Formula  Space group  Method  Result
AgCrF6  P-1  r²SCAN+U+rVV10  ⟨q_Bader⟩(Ag) 1.34 e; ⟨q_Bader⟩(Cr) 2.34 e; ⟨q_Bader⟩(F) -0.61 e
V2FeSi  Ama2  r2SCAN  largest spin magnetic moment in an atom-centered sphere 1.73 μ_B; energy difference E_non-AM − EAM between the most stable non-altermagnetic and altermagnetic orders -90 meV per magnetic atom